DFT results

transition-state theory on optB88-vdW//r²SCAN+rVV10 predicts that 1,3-diisopropylimidazol-2-ylidene adsorbed on methylated amorphous SiO$_{2}$ with 2.8 Si-CH$_{3}$/nm² and 1.4 OH/nm² (model of SiOCH) (1.45 nm² surface unit cell, gas-phase pressure of 10 Pa) (remark: not checked against measurements; one patch of a glass that a learned potential made; the slab may have a lower form) has a log10 of the equilibrium fractional coverage by the intact molecule, ignoring reactions (250 °C) of -4.8.